DFT results

crystal; case; method; remark; transition-state Bader charge of the reacting zirconium atom [e]; transition-state Bader charge of the reacting oxygen atom [e]; transition-state Bader charge of the reacting titanium atom [e]; transition-state Bader charge of the reacting chlorine atom [e]
clean monoclinic ZrO2 (-111) surface; reaction TiCl4 → TiCl3* + Cl* (dissociative adsorption), slab area 1.33 nm² per cell; r2SCAN+rVV10; charges from the smooth valence density; 2.66; -1.16; 2.13; -0.69